First-principles data

Co2WSi2 (Fmmm) | PBEsol | bulk modulus K: 244 GPa
Ca4Ru2CoIrSn8 (Cm) | MACE-MPA-0 (machine-learned potential) | bulk modulus K: 66 GPa
Co2NiCu (I-4m2) | EAM (force field) | bulk modulus K: 166 GPa
Ir8Ni3 (C2/m) | MACE-MPA-0 (machine-learned potential) | bulk modulus K: 348 GPa